DFT results

r²SCAN+rVV10 gives Ta$_{3}$NbSe$_{2}$ in No. 99 an abs. cross section per particle volume (small sphere in water, 400–700 nm) of 15 μm²/μm³ and an abs. cross section per particle volume (small sphere in water, 700–1350 nm) of 4.4 μm²/μm³.
r2SCAN meta-GGA predicts that SrLa$_{2}$Ge$_{6}$ in No. 191 has an abs. cross section per particle volume (small sphere in water, 400–700 nm) of 17 μm²/μm³ and an abs. cross section per particle volume (small sphere in water, 700–1350 nm) of 5.7 μm²/μm³.
r2SCAN meta-GGA gives Ir$_{3}$In$_{7}$ in No. 229 an abs. cross section per particle volume (small sphere in water, 400–700 nm) of 12 μm²/μm³ and an abs. cross section per particle volume (small sphere in water, 700–1350 nm) of 9.6 μm²/μm³.
r2SCAN meta-GGA predicts that RhPd$_{2}$Sn$_{2}$ in No. 36 has an abs. cross section per particle volume (small sphere in water, 400–700 nm) of 17 μm²/μm³ and an abs. cross section per particle volume (small sphere in water, 700–1350 nm) of 5.6 μm²/μm³.